Simulation summary

We ran HSE06 (relaxed in HSE06) on self-trapped holes (a peroxide at charge +2) in amorphous Ga-Zn oxide (Ga:Zn = 1:5) (Fermi level at the conduction band minimum, against the perfect film) (remark: a learned potential made the glass; not checked against measurements, and a related check on crystals missed) and found that its standard deviation over sites at the top of the valence band of the formation energy (charge +2) is 0.39 eV.